Simulation summary

With CCSD(T)//PBE0-D3(BJ), we obtain for the gas-phase reaction Sb(SiMe3)Cl2 → SbCl2 + SiMe3 a bond dissociation enthalpy at 298 K of 248.9 kJ/mol. Calculations on gaseous SnH3Cl (name: chlorotrihydridotin) with binary-encounter-Bethe (BEB) theory on Hartree-Fock orbitals with an ωB97M-V threshold (remark: not checked against measurements) yield an electron energy at the peak of the ionization cross section of 62 eV. With ωB97M-V//PBE0-D3(BJ), we obtain for the gas-phase reaction TiF3Cl → TiF3 + Cl a bond dissociation enthalpy at 298 K of 380.6 kJ/mol, a Gibbs energy of reaction at 298 K and 1 bar of 340 kJ/mol, a Gibbs energy of reaction at 500 K and 1 bar of 312 kJ/mol and a Gibbs energy of reaction at 700 K and 1 bar of 285 kJ/mol. With HSE06-D3(BJ)//r2SCAN+rVV10, we obtain for the reaction O-H* + Zr(NMe2)4 → O-Zr(NMe2)3* + HNMe2 (first ligand exchange) on hydroxylated monoclinic ZrO2(001), with 7.5 bridging OH per nm² (1.07 nm² cell) (remark: r2SCAN+rVV10 missed its lab check on barriers; includes a rearrangement after desorption; no saddle was found; other bonds change too; the barrier from the intact adsorbed state is unknown) an overall barrier (largest rise from any state to a later one, desorption included) of 0.02 eV.